{"compound": "Q³ α-cristobalite SiO₂(101) surface (4.9 SiOH nm⁻²)", "system": "band of the Hf-O stretch of OH bonded to Hf (one mode per cell) at the reacting site before the step Hf-O-H* + Ti(OMe)4 → Hf-O-Ti(OMe)3* + MeOH (earlier: HfCl4 binds at O-H and loses Cl as HCl, then H2O replaces the grafted group's Cl with OH, releasing HCl (three times)), in-plane cell area of 1.6 nm²", "method": "r2SCAN+rVV10", "remark": "not checked against measurements; less sure, as it couples to atoms that were held", "infrared band strength per cell for out-of-plane polarisation [km/mol]": 100}